Cu in #225, ordered alloy with Ta substituting for 1 of 16 Cu atoms, neutral Cu15Ta cell, space group Im-3m
functional: PBEsol
mean lattice parameter ⟨a⟩ (host-cell basis): 3.612 Å